When W on Si's site at the C core of the 90° Shockley partial in SiC in F-43m, No. 216 (Burgers vector 1/6⟨112⟩, line along ⟨110⟩, glide plane (111), core structure: glide set, with the double-period reconstruction, one defect per 12.3 Å of line) is calculated with HSE06 on r2SCAN geometries (remark: the same calculation in r2SCAN missed its lab check in Si), the Eb to the dislocation (Eb > 0 attractive), EF at midgap, q_core = 0, q_bulk = +1 is 1.48 eV, the segregation energy to the dislocation for charge state +2, sign chosen so that positive means attraction is 0.79 eV, the segregation energy to the dislocation for charge state +1, sign chosen so that positive means attraction is 1.08 eV and the segregation energy to the dislocation for charge state 0, sign chosen so that positive means attraction is 2.13 eV.